Si(100) 2×1 with both atoms of every dimer bearing one H, etch step (*Si)2(*SiH)SiF + HCl(g) → (*Si)(*SiH)SiClF + *SiH (HCl breaking the Si-Si back bond), simulation cell with a 1.18 nm² cross-section parallel to the surface by HSE06-D3(BJ)//r²SCAN+rVV10 (remark: not checked against measurements) -> adsorption energy of the unreacted molecule (negative = exothermic) -0.30 eV, reaction energy relative to the separated reactants -0.38 eV